r2SCAN+rVV10, averaged at 300 K predicts that CsHgScI6 (I-4) has a mean hole effective mass m_h* of 2.45 m₀. a calculation of effective masses (r2SCAN on HSE06's structure, without spin-orbit coupling) predicts that tetragonal KBeAs (P4/nmm, No. 129) has a mean hole effective mass m_h* of 0.40 m₀, an electron effective mass for density of states calculations of 0.55 m₀, a lightest principal electron mass of 0.30 m₀, an electron effective mass in the heaviest direction of 0.65 m₀, an interband spacing to the next-higher band at the electron band edge of 0.01 eV and a hole density-of-states effective mass of 2.30 m₀. r2SCAN+rVV10, averaged at 300 K predicts that orthorhombic RhI2Cl (Cmc21, No. 36) has a mean hole effective mass m_h* of 2.54 m₀. r2SCAN+rVV10, averaged at 300 K predicts that tetragonal Li2ZnS2 (P-4m2, No. 115) has a mean hole effective mass m_h* of 0.85 m₀. r2SCAN+D4, averaged at 300 K gives orthorhombic germanium(II) telluride (GeTe) (Pnma, No. 62) a mean hole effective mass m_h* of 0.29 m₀. In experiments on GeTe (R3m), the hole mass is 0.3 m_e (2e+20 carriers per cm³, density-of-states). a calculation of effective masses (r2SCAN on HSE06's structure, without spin-orbit coupling) predicts that PbSb2O6-type SrSb2O6 (P-31m) has a mean hole effective mass m_h* of 5.31 m₀, an electron effective mass for density of states calculations of 0.43 m₀, a lightest principal electron mass of 0.38 m₀, an electron effective mass in the heaviest direction of 0.57 m₀, an interband spacing to the next-higher band at the electron band edge of 3.08 eV and a hole density-of-states effective mass of 8.37 m₀. r2SCAN+rVV10, averaged at 300 K gives tetragonal CsSn2I4Br (I4/mcm, No. 140) a mean hole effective mass m_h* of 1.63 m₀. a calculation of effective masses (r2SCAN on HSE06's structure, without spin-orbit coupling) gives orthorhombic KLaSnSe3 (Pnma, No. 62) a mean hole effective mass m_h* of 0.46 m₀, an electron effective mass for density of states calculations of 0.93 m₀, a lightest principal electron mass of 0.22 m₀, an interband spacing to the next-higher band at the electron band edge of 0.01 eV, a hole density-of-states effective mass of 0.73 m₀ and a minimum eigenvalue of the hole effective-mass tensor of 0.27 m₀. r2SCAN, averaged at 300 K predicts that LiCuHfSe2S (Cmcm) has a mean hole effective mass m_h* of 0.59 m₀. a calculation of effective masses (r2SCAN on HSE06's structure, without spin-orbit coupling) predicts that ilmenite-type zinc metasilicate has a mean hole effective mass m_h* of 3.37 m₀, an electron effective mass for density of states calculations of 0.37 m₀, a lightest principal electron mass of 0.32 m₀, an electron effective mass in the heaviest direction of 0.41 m₀, an interband spacing to the next-higher band at the electron band edge of 3.27 eV and a hole density-of-states effective mass of 12.86 m₀. r2SCAN+rVV10, averaged at 300 K predicts that orthorhombic ZnBeBr4 (I222, No. 23) has a mean hole effective mass m_h* of 1.86 m₀. r2SCAN+rVV10, averaged at 300 K gives LiSr2AgAs2 (P-6m2) a mean hole effective mass m_h* of 0.248 m₀.